Calculated properties

Si0.5Ge0.5(100), with OH on each dimer's Si and H on its Ge, on alternate sides of the row, tetrakis(dimethylamido)hafnium adsorbed on a full inhibitor layer of (dimethylamino)trimethylsilane (bound by SiMe3(NMe2) + H* → SiC3H9* + C2H7N; 3.3 per nm²), less one molecule per cell,, 1.22 nm² cell, gas at 10 Pa by transition-state theory on rev-vdW-DF2//r2SCAN+rVV10 (remark: not checked against measurements; one random arrangement of the alloy; with estimated vibrations) -> log10 θ_mol,eq (fractional, non-reactive) at 250 °C -9.9
bare ruthenium(0001), reaction Ta(NtBu)(NMe2)3 → Ta(NtBu)(NMe2)2* + NMe2* (Ta(NtBu)(NMe2)3 = (tert-butylimido)tris(dimethylamido)tantalum) at a full inhibitor layer of butanethiol (bound by BuSH → C4H9S* + ½ H2; 5.7 per nm²), less one molecule per cell,, supercell area 1.57 nm², p_gas = 10 Pa by transition-state theory on r2SCAN+rVV10 (remark: not checked against measurements; a structure isn't fully relaxed; from a constrained structure, not a true saddle; with estimated vibrations) -> log10 A (s⁻¹), reaction from the adsorbed state, 250 °C 9.3, log k (base 10, k in s⁻¹) for the surface reaction from the adsorbed state at 250 °C -43.9
bare copper(110), reaction MoO2Cl2 → MoO2Cl* + Cl* at a full inhibitor layer of (dimethylamino)trimethylsilane (bound by SiMe3(NMe2) → SiC5H14N* + ½ H2; 1.9 per nm²), less one molecule per cell,, supercell area 1.08 nm², p_gas = 10 Pa by transition-state theory on r2SCAN+rVV10 (remark: not checked against measurements; an upper limit; with estimated vibrations) -> log10 of the net rate per site in s⁻¹ at 250 °C, for this reaction in the absence of competing ones 4.2, log10 of the net rate per site in s⁻¹ at 400 °C, for this reaction in the absence of competing ones 4.2, log10 of the net rate per site in s⁻¹ at 550 °C, for this reaction in the absence of competing ones 4.1
disordered RuO₂ layer on Ru(0001), with 3.8 OH per nm² (a model of ruthenium's native oxide), reaction O-H* + Hf(NMe2)4 → O-Hf(NMe2)3* + HNMe2 (Hf(NMe2)4 = tetrakis(dimethylamido)hafnium) at a full inhibitor layer of acetylacetone (enol) (bound by Hacac + OH* → C5H7O2* + H2O; 2.5 per nm²), less one molecule per cell,, simulation cell cross-section 1.57 nm² by r2SCAN+rVV10 (remark: not checked against measurements; an unconfirmed saddle; one patch of a glass that a learned potential made; other bonds change too) -> E_TS relative to the separated reactants -1.64 eV, transition-state energy difference between the inhibited and uninhibited surfaces (inhibited − uninhibited, each at its best site) 1.69 eV
Cu2O(100) with 5.6 bridging OH per nm² (a model of copper's native oxide), carrying the product of O-H* + Ru(acac)2(CO)2 → O-Ru(acac)(CO)2* + Hacac, reaction Ru(acac)(CO)2* + H2 → RuH(CO)2* + Hacac, simulation cell cross-section 1.43 nm² by HSE06-D3(BJ)//r2SCAN+rVV10 (remark: not checked against measurements; the precursor's own reaction is doubtful; the reference surface relaxed to a lower form; the surface rearranged as it relaxed) -> E(adsorbed products) − E(separated reactants) -1.24 eV, reaction energy between isolated reactants and isolated products 0.43 eV, ΔE_r for non-interacting reactants going to non-interacting products, with the surface annealed 0.29 eV, energy cost of desorbing the volatile by-product 1.68 eV
bare cubic TaN(100), distorted, reaction MoOF4 → MoOF3* + F*, simulation cell cross-section 1.54 nm² by optB88-vdW//r2SCAN+rVV10 (remark: not checked against measurements; its electronic state is in doubt; the ideal slab's distortion is peculiar to this cell) -> E(adsorbed products) − E(separated reactants) -6.28 eV
bare tungsten(110), tetrakis(tert-butoxo)hafnium adsorbed on a full inhibitor layer of butanethiol (bound by BuSH → C4H9S* + ½ H2; 6.1 per nm²), less one molecule per cell,, simulation cell cross-section 1.48 nm² by r2SCAN+rVV10 (remark: the reference layer relaxed to a lower form) -> d(C_mol···H_inh), shortest 2.71 Å, Δz of the precursor's Hf from the undisturbed layer's top heavy atom, positive above it 3.7 Å, net Bader charge of the adsorbed molecule 0.01 e
amorphous MoO₃ with 4.1 OH/nm² (model of the native oxide on Mo), reaction [C4H10O3P]* + Ru(tmm)(CO)3 → [C4H10O3P]Ru(tmm)(CO)2* + CO (Ru(tmm)(CO)3 = tricarbonyl(trimethylenemethane)ruthenium) at a full inhibitor layer of butylphosphonic acid (bound by BuPO3H2 + OH* → PC4H10O3* + H2O; 3.4 per nm²), simulation cell cross-section 1.46 nm² by HSE06-D3(BJ)//r2SCAN+rVV10 (remark: not checked against measurements; one patch of a glass that a learned potential made) -> E(adsorbed products) − E(separated reactants) 0.95 eV, reaction energy between isolated reactants and isolated products 1.11 eV
a-HfO₂ (6.7 OH/nm²), reaction [C6H4FN]H* + Hf(NMe2)4 → [C6H4FN]Hf(NMe2)3* + HNMe2 (Hf(NMe2)4 = tetrakis(dimethylamido)hafnium) at a full inhibitor layer of FC6H4NH2 (bound by FC6H4NH2 + OH* → C6H5NF* + H2O; 3.3 per nm²), simulation cell cross-section 1.19 nm² by r2SCAN+rVV10 (remark: not checked against measurements; an unconfirmed saddle; one patch of a glass that a learned potential made; other bonds change too) -> E_TS relative to the separated reactants 0.23 eV, reaction barrier from the adsorbed state 1.09 eV
amorphous Si₃N₄ surface with 4.3 NH₂ nm⁻² and 4.3 NH nm⁻², reaction N-[C6H12BO2]* + Hf(NMe2)4 → N-Hf(NMe2)3* + [C6H12BO2]NMe2 (Hf(NMe2)4 = tetrakis(dimethylamido)hafnium) at a full inhibitor layer of pinacolborane (bound by HBpin + H* → BC6H12O2* + H2; 1.7 per nm²), simulation cell cross-section 1.16 nm² by r2SCAN+rVV10 (remark: not checked against measurements; its edge-sharing tetrahedra may be unusually reactive; one patch of a glass that a learned potential made; the slab has a lower form) -> E_TS relative to the separated reactants 1.15 eV, reaction barrier from the adsorbed state 2.00 eV, E(adsorbed products) − E(separated reactants) 0.43 eV, reaction energy between isolated reactants and isolated products -0.38 eV
TiN(111) surface with a full O monolayer at bulk-continuation N sites, one in three O present as O-H, reaction O-H* + Hf(OtBu)4 → O-Hf(OtBu)3* + tBuOH (Hf(OtBu)4 = tetrakis(tert-butoxo)hafnium), simulation cell cross-section 1.62 nm² by optB88-vdW//r2SCAN+rVV10 (remark: not checked against measurements; the gaseous product is hardly bound there) -> E(adsorbed products) − E(separated reactants) -1.74 eV
a-SiO₂ (4.1 OH/nm²), bis(1-dimethylamino-2-propoxo)copper adsorbed, supercell area 1.45 nm², p_gas = 10 Pa by transition-state theory on ωB97M-V//r2SCAN+rVV10 (remark: not checked against measurements; one patch of a glass that a learned potential made; the slab has a lower form) -> log10 θ_mol,eq (fractional, non-reactive) at 250 °C 0.0
bare platinum(111), reaction MoO2(acac)2 → MoO(acac)2* + O* (MoO2(acac)2 = bis(acetylacetonato)dioxomolybdenum), supercell area 1.67 nm², p_gas = 10 Pa by transition-state theory on optB88-vdW//r2SCAN+rVV10 (remark: r2SCAN+rVV10 missed its lab check on sticking probabilities; a higher saddle may lie on the way; an unconfirmed saddle; its electronic state is in doubt; the product can fall back, so it assumes a further step that takes 1 s; with estimated vibrations) -> log10 of the net rate per site in s⁻¹ at 150 °C, for this reaction in the absence of competing ones -2.8, log10 of the net rate per site in s⁻¹ at 250 °C, for this reaction in the absence of competing ones -4.6, log10 of the net rate per site in s⁻¹ at 350 °C, for this reaction in the absence of competing ones -6.7, log10 of the net rate per site in s⁻¹ at 450 °C, for this reaction in the absence of competing ones -8.1
bare TiC(100), reaction RuO4 → RuO2* + O* + O*, 1.21 nm² cell by r2SCAN+rVV10 (remark: not checked against measurements; the path was followed in a higher electronic state) -> E(adsorbed products) − E(separated reactants) -5.79 eV
a-Al₂O₃ (7.2 OH/nm²), reaction O-H* + SiHCl3 → O-SiHCl2* + HCl, simulation cell cross-section 1.11 nm² by optB88-vdW//r2SCAN+rVV10 (remark: not checked against measurements; one patch of a glass that a learned potential made; other bonds change too; the slab has a lower form) -> E(adsorbed products) − E(separated reactants) -1.48 eV
bare NiSi(010) surface, indexed in Pnma with b as the shortest axis, reaction Ru(dmbd)(CO)3 → Ru(dmbd)(CO)2* + CO* (Ru(dmbd)(CO)3 = tricarbonyl(2,3-dimethylbutadiene)ruthenium), supercell area 1.13 nm², p_gas = 10 Pa by transition-state theory on optB88-vdW//r2SCAN+rVV10 (remark: r2SCAN+rVV10 missed its lab check on sticking probabilities; a lower, reacted state exists; the slab has a lower form) -> log10 of the reverse rate constant in s⁻¹ at 250 °C 6.5
amorphous Ta2O5 with 4.7 OH per nm², (1,3-cyclohexadiene)(p-cymene)ruthenium adsorbed, 1.27 nm² cell by transition-state theory on optB88-vdW//r2SCAN+rVV10 (remark: not checked against measurements; one patch of a glass that a learned potential made; the slab has a lower form) -> k_B T² d ln k_des/dT for molecular desorption at 250 °C 1.51 eV, log10 of the molecular desorption rate constant in s⁻¹ at 150 °C 1.1, log10 of the molecular desorption rate constant in s⁻¹ at 250 °C 4.6, log10 of the molecular desorption rate constant in s⁻¹ at 350 °C 6.9, log10 of the molecular desorption rate constant in s⁻¹ at 450 °C 8.5
bare molybdenum(110), tricarbonyl(cycloheptatriene)molybdenum adsorbed on a full inhibitor layer of acetic acid (bound by AcOH → C2H3O* + O* + ½ H2; 3.9 per nm²), simulation cell cross-section 1.54 nm² by r2SCAN+rVV10 -> d(H_mol···O_inh), shortest 2.32 Å, Δz of the precursor's Mo from the undisturbed layer's top heavy atom, positive above it 2.2 Å, net Bader charge of the adsorbed molecule -0.03 e
bare Co(0001), dicarbonyl(cyclopentadienyl)cobalt adsorbed on a full inhibitor layer of (dimethylamino)trimethylsilane (bound by SiMe3(NMe2) → SiC5H14N* + ½ H2; 2.0 per nm²), 1.47 nm² cell, gas at 10 Pa by transition-state theory on r2SCAN+rVV10 (remark: not checked against measurements; with estimated vibrations) -> log10 θ_mol,eq (fractional, non-reactive) at 250 °C 0.0
wurtzite CoO(0001) with 5.7 bridging OH per nm² (a model of cobalt's native oxide), reaction O-[C3H9Si]* + HfCl4 → O-HfCl3* + [C3H9Si]Cl at a full inhibitor layer of (dimethylamino)trimethylsilane (bound by SiMe3(NMe2) + H* → SiC3H9* + C2H7N; 2.8 per nm²), 1.40 nm² cell by optB88-vdW//r2SCAN+rVV10 (remark: not checked against measurements; this method nearly closes the oxide's gap) -> E_TS relative to the separated reactants 0.90 eV, reaction barrier from the adsorbed state 1.34 eV
amorphous WO3 with 4.1 OH per nm² (a model of tungsten's native oxide), carrying the product of O-H* + Ru(dmbd)(CO)3 → O-Ru(CO)3(dmbd·H)*, reaction Ru(CO)3(dmbd·H)* + H2 → Ru(CO)2(dmbd·H)(H2)* + CO, simulation cell cross-section 1.46 nm² by r2SCAN+rVV10 (remark: not checked against measurements; one patch of a glass that a learned potential made) -> E(adsorbed products) − E(separated reactants) 0.80 eV, reaction energy between isolated reactants and isolated products 1.01 eV, energy cost of desorbing the volatile by-product 0.21 eV